Calculated properties

crystal	symmetry	theory	largest atomic moment [μB]	magnetisation [T]	lead of parallel spins over the best other order [meV per magnetic atom]
Cu5FeS4	R3m	r2SCAN	3.37	0.00	-88.1